A neutral N(i) center in bcc elemental iron (Im-3m) (32-atom cell, from the pure elements) was studied in r2SCAN, where its formation energy equals -0.13 eV.
Within PBEsol, AgAuHg2Te2I2 (Pmc2_1) is found to have a mean bond length at the Au site for 5-fold coordination of 2.869 Å.
Within PBE+D2, a Sb(Se) center (site 3 of 3) in Nb2Mo2S5Se3 (P3m1) (16.7% Sb) is found to have a DOS near E_F (about ±0.4 eV) of 0.366 states/eV per atom.
Within r2SCAN, titanium orthosilicate (I4_1md) (remark: doubtful: it includes the strain energy of another functional's geometry) is found to have a mixing enthalpy with respect to P42/mnm TiO2 and P42/mnm SiO2 of 82.88 meV atom⁻¹.
Ga2PAs (Pmn21) was studied in PET-OMAD-S (machine-learned potential), where its ΔE_f equals -0.35 eV atom⁻¹.
Within LDA, a neutral Ga(Al) center (site 3 of 3) in GaAlN2 (Cm) (48-atom cell, from the pure elements) (remark: doubtful: it includes the strain energy of another functional's geometry) is found to have a formation energy of 1.81 eV.
Within PBE, a neutral H(i) center in GaScN2 (P-4m2) (32-atom cell, from the pure elements) is found to have a formation energy of 1.38 eV.
The (110) surface of rock-salt CsCl (Fm-3m) (4.9 Å film) was studied in HSE06, where its theoretical band gap equals 5.54 eV. In experiments on bulk CsCl (Pm-3m), the band gap is 8.2 eV.
Within SevenNet-l3i5 (machine-learned potential), Li3PS2Se2 (1 0 0) (P-42_1m) (12.3 Å film) is found to have an E_surf of 0.17 J/m2.
Within PBE, a neutral H(i) center in monoclinic caustic soda (24-atom cell) is found to have a net spin magnetisation per cell of 1 μB and a largest local spin magnetic moment μ_spin of 0.456 μB.
CaSnF2I2 (P4mm) was studied in LDA, where its cell volume per atom equals 23.1 Å³/atom.
MgZnSn2O6 (R3) was studied in PBE, where its effective mass of electrons equals 0.23 m₀.
Sb substituting for Te in Ga4TeSe3 (P3m1) (1 in 4) was studied in MACE-MPA-0+D3(BJ) (machine-learned potential), where its substitutional energy equals 0.97 eV.
CoNiGeSi (0 0 1) (P2_1/m) (5.8 Å film) was studied in PBE, where its DOS near E_F (about ±0.2 eV) equals 0.590 states/eV per atom.
Within PBEsol, Zn4CdS4Se (Cm) is found to have a ΔE_f of -0.74 eV atom⁻¹.
Within rVV10, a neutral V(N) center (site 6 of 8) in Ge3Si3N8 (Pm) (28-atom cell) is found to have a theoretical largest gap near E_F of 0.922 eV and a theoretical occupied-unoccupied gap of 0.000 eV.
The (100) surface of Ca4PSbO (I4mm) (9.1 Å film) was studied in LDA, where its ionization potential equals 2.45 eV.
Within PET-MAD-S 1.6 (machine-learned potential), Sn3Si (Imm2) is found to have a frequency of the highest optical mode at Γ in the computed cell of 326.4 cm-1 and a mixing enthalpy (reference states: Si and Sn, both in space group P63/mmc) of 99.04 meV atom⁻¹.
A Co(Cu) center (site 1 of 2) in CaCu2SnSe4 (I-4) (1 in 8) was studied in PBEsol, where its a-axis lattice constant equals 5.848 Å, its c equals 11.88 Å, its avg. dopant–NN distance (4 neighbors) equals 2.333 Å and its relative change in mean atomic volume equals 0.018 %.
Within PET-MAD-S 1.6 (machine-learned potential), the (100) surface of MgAl2 (Cmcm) (4.2 Å film) is found to have an E_surf of 0.87 J/m2.
W3S5Se (Cm) was studied in PBE+D3(BJ), where its a-axis lattice constant equals 12.37 Å, its b-axis length equals 3.178 Å and its c equals 9.561 Å.
Within MACE-MPA-0+D3(BJ) (machine-learned potential), a neutral Hf(Zr) center in hafnium zirconate (P2_1) (24-atom cell, from the pure elements) is found to have a formation energy of -0.64 eV.
The (100) surface of IrPtSi2 (Pmn21) (3.5 Å film) was studied in PBE, where its vacuum work function equals 4.66 eV.
Ag2ZnSnO4 (0 1 0) (C2/m) (6.4 Å film) was studied in PBE, where its mean distance to the closest neighbouring atom equals 2.034 Å, its z_max − z_min of the slab's atomic positions equals 5.098 Å and its minimum nearest-neighbour distance equals 1.961 Å.